Simulation summary

(101)-oriented alpha-cristobalite SiO2 with 4.9 Q3 Si-OH surface sites per nm², band of the O-H stretch of hydrogen-bonded OH bonded to Si (the higher in wavenumber of 2 such; one mode per cell) at the reacting site after the step O-SiMe3* + ZrCp(NMe2)3 → O-Zr(C5H5)(NMe2)2* + SiMe3(NMe2) (earlier: SiMe3(NMe2) binds at O-H and loses NMe2 as HNMe2), slab model with a cell area of 1.6 nm² | rev-vdW-DF2 (remark: such values missed their lab check in r2SCAN+rVV10; the product may have lower forms) | harmonic vibrational frequency: 3341 cm⁻¹